Calculated properties

[DFT-r2SCAN] orthorhombic CrNb₁₄Ti (Cmmm, No. 65): magnetic moment = 0.02 μB per atom